DFT results

formula & symmetry & case & functional & proportion of the vibrational mode's kinetic energy localised on the hydrogen of the defect & squared amplitude of the normalised mass-weighted eigenvector on one O atom at a distance of 0.97 Å from the defect H \\
\hline
monoclinic HfO$_2$ & P2$_1$/c, #14 & indium incorporated on the hafnium sublattice adjacent to the hydrogen interstitial, charge 0, C1 symmetry, local vibrational mode: the 2nd highest of 2, a bend or wag of H across its bond to O & DFT (r2SCAN) & 0.90 & 0.06 \\